Calculated properties

Within r2SCAN ΔSCF on r2SCAN+rVV10 geometries, a surface Ga atom (bonded to 4 O; 4.7 Å below the adsorbate-free surface's top heavy atom) beside intact adsorbed TaCl5 on a-InGaZnO$_4$ (6.9 OH/nm²) (adsorption density 0.86 nm⁻²) (remark: its lab check passed, but had no case like this; one small patch, and a learned potential made the glass; the surface is metastable, as it has a lower form; at best metastable, as a reacted form is lower; a bond of the surface opens) is found to have a Ga 2p3/2 CLS relative to the substrate component of -0.15 eV, an initial-state contribution to the Ga 2p3/2 core-level shift relative to the substrate peak of -0.24 eV and a final-state contribution to the Ga 2p3/2 core-level shift relative to the substrate peak of 0.09 eV.